First-principles data

hybrid DFT (HSE06) gives C substituting for N (next to 4 Hf and 2 W) in HfW3N2 in P4mm (1 in 8) a substitution energy of 1.80 eV. BEEF-vdW predicts that a Bi_Te center (site 1 of 2) in Ag₂In₂SeTe₃ in C2, no. 5 (site fraction 1/12) has a theoretical gap between filled and empty levels of 0.000 eV.